formula & space group & system & functional & remark & result \\
\hline
Σ11 (332)[1-10] symmetric tilt grain boundary in CsCl-type IrAl & - & - & DFT (r2SCAN) & not checked against measurements & W_sep (work of separation) 3.49 J/m^2 \\
the gas-phase ion-pair formation e⁻ + GeMe3(SiMe3) → GeMe2(SiMe3)⁺ + CH3⁻ + e⁻ & - & - & B2GP-PLYP-D3(BJ)//ωB97X-D3(BJ) & not checked against measurements & 0 K thermochemical threshold energy 9.29 eV \\
H-covered Si(001)-2×1 & - & band of the Ge-H stretch of GeH2 bonded to two Si (the lower in wavenumber of 2 such; one mode per cell) at the reacting site before the step H* + H* → H2(g) (with one atom from each of two neighbouring top atoms that aren't dimerised (SiH-H and GeH-H); each site atom also has an outer H), 2.4 nm² cell & r2SCAN+rVV10 & - & harmonic wavenumber 2083 cm^-1; anharmonic frequency (Morse estimate) 2004 cm^-1; harmonic wavenumber after deuteration (H → D) 1481 cm^-1 \\
LaAlO3 (perovskite) & - & (111) film at +2% biaxial strain, space group R-3c & HSE06 on r2SCAN+rVV10 geometries & not checked against measurements & calculated energy band gap 5.4 eV \\
pristine amorphous HfO2 surface & - & ligand transfer O* + COCl2 → O-COCl* + Cl*, which hands Cl to a top Hf atom (originally bonded to 5 O), 1.19 nm² cell & r2SCAN+rVV10 & one patch of a glass that a learned potential made & zero-point energy correction to the activation barrier, relative to the adsorbed state -0.04 eV; ΔZPE of the transition state relative to the separated reactants 0.00 eV; ΔZPE of adsorption before reaction 0.04 eV; zero-point correction to ΔE_r, infinitely separated reactants to product 0.06 eV \\
free-standing (101) slab of polar orthorhombic (Pca21) ZrO2 with 8 cation layers & - & polar axis c, in-plane lattice relaxed, with areas as cut, with 1 × (OH⁻ added on the positive face and H⁺ added on the negative face) per 37 Å² cell & r2SCAN+rVV10 & not checked against measurements; sensitive to the arrangement of H & vacuum level step across the film (positive-polarization side minus negative-polarization side) -0.09 eV \\
otherwise H-covered Si(001)-2×1 & - & reaction SiH3CH3(g) → SiH2CH3* + H* (dissociative adsorption) at the two atoms of one dimer (bare Ge and bare Ge), 2.36 nm² cell & r2SCAN+rVV10 & - & R(Si-Ge) in the transition-state geometry, new bond 2.80 Å; R(H-Ge) in the transition-state geometry, new bond 1.65 Å; d(Si–H) at the TS (bond cleaved) 1.80 Å; lower bound on ν_imag at the transition state 210 cm^-1 \\
copper (Cu) & Fm-3m, #225 & in compression along [111], other stresses relaxed & DFT (r2SCAN) & - & small-strain Young's modulus 232 GPa \\
non-crystalline Mo35Al65 & - & melt-quenched & DFT (PBEsol) & a learned potential made the glass & typical Mo–Mo NN distance 2.60 Å; typical distance from Mo to its nearest Al neighbor 2.59 Å; typical Al–Al NN distance 2.61 Å \\
single Sn_Rh defect on a site 2.2 Å under the stepped (211) surface of Rh & - & - & rev-vdW-DF2 & this method missed its lab check on pure metals & E_sub (Sn replacing Rh, solid α-Sn and solid Rh references) -0.75 eV; segregation energy E_seg with respect to the same type of site at a depth of 4.5 Å (negative if this site is favoured) -0.39 eV \\
β-silicon nitride & - & Al atom occupying a Si lattice site, charge -1 & DFT (r2SCAN) & - & Al off-site displacement Δr 0.03 Å \\
HI adspecies on the Si-terminated (011) surface of PtSi (cell axes b < a < c) & - & - & optB88-vdW//rev-vdW-DF2 & the same calculation in rev-vdW-DF2 missed its lab check; some starts fell apart, so it may be short-lived & adsorption energy E_ads (negative = bound) -0.34 eV \\
tungsten disilicide (WSi2) & I4/mmm, #139 & migration of the Pt interstitial & optB86b-vdW on r2SCAN geometries & not checked against measurements; may not be converged with the cell's size & E_sol of Pt at the highest saddle point (μ_Pt = E_bulk) 7.36 eV \\
Pbcn GeO2 (100) slab model (α-PbO2 prototype, 5 cation layers, no substrate) & - & indexed on a 4.3 × 5.3 × 4.8 Å cell, bare & r2SCAN+rVV10 & not checked against measurements & average bond length in cation layer 1 from the surface (averaged over both surfaces) 1.836 Å; average bond length in cation layer 2 from the surface (averaged over both surfaces) 1.885 Å; average bond length in cation layer 3 from the surface (averaged over both surfaces) 1.892 Å \\
tetragonal P42/nmc HfO2 with Ti substituting 18.8% of the cations & - & stress-free, one quasi-random Hf26Ti6O64 cell & DFT-LDA & the same calculation in r2SCAN+rVV10 missed its lab check; the tetragonal cell is distorted, and is tetragonal only on average; the cell is held, and may deform if free & one third of the trace of the static dielectric tensor at fixed strain 42.2; ε_min^S (static, smallest principal value) 20.4; second-largest principal static permittivity at constant strain 44.2; maximum principal static dielectric constant, strain-clamped 62.1 \\
gas-phase dissociative ionization e⁻ + Rh(EtCp)(CO) → Rh(CO)⁺ + EtCp + 2 e⁻ & - & - & PBE0-D3(BJ)//ωB97X-D3(BJ) & not checked against measurements; a ground state's spin is unsure & 0 K thermochemical threshold energy 10.72 eV \\